First-principles data

We ran r2SCAN on r2SCAN+rVV10 geometries on a Cl atom (in Cl3Hf; bonded to Hf) of the adsorbed product of the step HfCl4 → HfCl3* + Cl* on bare Ru(0001) (coverage 0.99 per nm²) (remark: the product may have lower forms) and found that its ground-state q_Bader(Cl) is -0.63 e, its Q_Bader of Cl (final state, incl. core-hole charge) is 0.03 e and its adsorbate Bader electron gain in the core-hole state (overstates charge transfer) is 0.71.
When a Cl atom (in Cl3Hf; bonded to Hf, and to 2 Mo of the surface) of reacted HfCl4 (split into Cl3Hf (on Mo and O) and Cl (on Mo)) on Mo(110) with half a monolayer of O adsorbed at three-fold hollows in a (2×1) pattern (adsorbed at an areal density of 0.89/nm²) is calculated with r2SCAN on r2SCAN+rVV10 geometries (remark: other products may be lower), the ground-state q_Bader(Cl) is -0.62 e, the Q_Bader of Cl (final state, incl. core-hole charge) is -0.04 e and the adsorbate Bader electron gain in the core-hole state (overstates charge transfer) is 0.54.
We ran r2SCAN on r2SCAN+rVV10 geometries on a Cl atom (bonded to In) of intact adsorbed InCl3 on bare non-crystalline InGaZnO4 (adsorbed at an areal density of 0.86/nm²) (remark: one small patch, and a learned potential made the glass) and found that its ground-state q_Bader(Cl) is -0.58 e, its Q_Bader of Cl (final state, incl. core-hole charge) is 0.11 e and its adsorbate Bader electron gain in the core-hole state (overstates charge transfer) is 0.20.
We ran r2SCAN on r2SCAN+rVV10 geometries on a surface Cl atom (bonded to 2 Ti; 0.6 Å below the surface's top heavy atom; one of 3 alike) of chlorinated rutile TiO2(110), with 2.6 terminal Cl and 2.6 bridging Cl per nm² and found that its ground-state q_Bader(Cl) is -0.59 e and its Q_Bader of Cl (final state, incl. core-hole charge) is 0.06 e.